Simulation summary

When the (010) surface of perovskite SrIrO3 (space group Pnma) (sites: 1) is calculated with RPA, on RPBE's structures, the adsorption energy of H in the RPA is -0.90 eV.
When the (001) face of TiTaCu (space group P4/nmm) (sites: 1) is calculated with RPA, on RPBE's structures, the adsorption energy of H in the RPA is -0.63 eV.
We ran RPA, on RPBE's structures on the (010) face of ZrCoGe (space group Pnma) (sites: 1) and found that its adsorption energy of H in the RPA is -1.02 eV, its adsorption energy of OH in the RPA is -2.21 eV and its adsorption energy of H less that of OH in the RPA is 1.19 eV.
When the (100) face of B1 TaC (sites: 1) is calculated with RPA, on RPBE's structures, the adsorption energy of H in the RPA is 0.08 eV.
When the (100) surface of Sr3Ni2In3 (space group C2/m) (sites: 1) is calculated with RPA, on RPBE's structures, the adsorption energy of H in the RPA is -0.37 eV, the adsorption energy of O in the RPA is -1.38 eV and the adsorption energy of H less that of O in the RPA is 1.00 eV.
When the (001) surface of Pt5HgP (space group P4/mmm) is calculated with RPA, on RPBE's structures, the adsorption energy of H in the RPA is -0.44 eV, the adsorption energy of CO in the RPA is -1.17 eV and the adsorption energy of H less that of CO in the RPA is 0.74 eV.
When the (111) face of L12 TiPd₃ (space group Pm3̄m) (sites: 2) is calculated with RPA, on RPBE's structures, the adsorption energy of H in the RPA is -0.61 eV, the adsorption energy of CO in the RPA is -0.95 eV and the adsorption energy of H less that of CO in the RPA is 0.34 eV.
We ran RPA, on RPBE's structures on the (001) face of Fe₂Co₃ (space group I4/mmm) (sites: 1) and found that its adsorption energy of H in the RPA is -0.15 eV.
We ran RPA, on RPBE's structures on the (110) surface of Ru2TiSi (space group Fm-3m) and found that its adsorption energy of H in the RPA is -0.80 eV.
We ran RPA, on RPBE's structures on the (10-10) surface of Ta5Al3C (space group P63/mcm) (sites: 1) and found that its adsorption energy of H in the RPA is -0.80 eV.
When the (111) surface of LiAu7 (space group Fm-3m) (sites: 1) is calculated with RPA, on RPBE's structures, the adsorption energy of H in the RPA is 0.09 eV, the adsorption energy of Cl in the RPA is -0.72 eV and the adsorption energy of H less that of Cl in the RPA is 0.81 eV.
We ran RPA, on RPBE's structures on the (011) face of CrSb₂ (space group Pnnm) (sites: 1) and found that its adsorption energy of H in the RPA is 0.18 eV, its adsorption energy of N in the RPA is 0.80 eV and its adsorption energy of H less that of N in the RPA is -0.62 eV.
When the (101̄0) face of ThNi₂Al₃ (space group P6/mmm) is calculated with RPA, on RPBE's structures, the adsorption energy of H in the RPA is -0.60 eV, the adsorption energy of CO in the RPA is -1.14 eV and the adsorption energy of H less that of CO in the RPA is 0.54 eV.
When the (001) face of Hf₄TaN₄ (space group I4/m) (sites: 1) is calculated with RPA, on RPBE's structures, the adsorption energy of H in the RPA is -0.40 eV.
When the (100) face of LiTi₂O₄ spinel (sites: 1) is calculated with RPA, on RPBE's structures, the adsorption energy of H in the RPA is -0.14 eV.
When the (001) face of NiAgIn₄ (space group P4/mmm) (sites: 1) is calculated with RPA, on RPBE's structures (remark: relaxed again to a volume 9% larger than its try's), the adsorption energy of H in the RPA is 0.31 eV.
We ran the study of adsorption in the RPA (on RPBE's orbitals and r2SCAN's structures) on the (101̄0) face of Cs₂PtC₂ (space group P3̄m1) (sites: 1) and found that its adsorption energy of H in the RPA is 0.64 eV.
When the (101̄0) face of Pd₅AuIn₃ (space group P6₃/mcm) is calculated with RPA, on RPBE's structures, the adsorption energy of H in the RPA is -0.44 eV, the adsorption energy of CO in the RPA is -0.96 eV and the adsorption energy of H less that of CO in the RPA is 0.53 eV.
We ran RPA, on RPBE's structures on the (010) face of NiPt₃Ga (space group Cmcm) and found that its adsorption energy of H in the RPA is -0.56 eV.
We ran RPA, on RPBE's structures on the (111̄) face of Ca₂Pt₂Sb (space group C2/c) and found that its adsorption energy of H in the RPA is -0.32 eV, its adsorption energy of CO in the RPA is -1.26 eV and its adsorption energy of H less that of CO in the RPA is 0.94 eV.
We ran RPA, on RPBE's structures on the (0001) face of hcp Ru (sites: 1) and found that its adsorption energy of H in the RPA is -0.64 eV, its adsorption energy of N in the RPA is -0.78 eV and its adsorption energy of H less that of N in the RPA is 0.14 eV.
We ran the study of adsorption in the RPA (on RPBE's orbitals and r2SCAN+rVV10's structures) on the (0001) surface of 1T-ZrS2 (space group P-3m1) (sites: 1) and found that its adsorption energy of H in the RPA is 0.95 eV.
We ran RPA, on RPBE's structures on the (10-14) surface of HfZrCN (space group R3m) (sites: 1) and found that its adsorption energy of H in the RPA is 0.30 eV.
We ran RPA, on RPBE's structures on the (001) face of Nb₂Au₃ (space group I4/mmm) (sites: 1) and found that its adsorption energy of H in the RPA is 0.12 eV, its adsorption energy of Cl in the RPA is -0.83 eV and its adsorption energy of H less that of Cl in the RPA is 0.95 eV.